Formula; Theory; Shortest C-Ru distance (adsorbate C, surface Ru) [Å]; Shortest O-Ru distance (adsorbate O, surface Ru) [Å]; Longest intra-adsorbate C-C bond length [Å]; Longest C–O bond in the adsorbed species [Å]
CH2C(O)CHC(CH2)O adsorbed on Ru(10-11); rev-vdW-DF2; 2.15; 2.02; 1.46; 1.37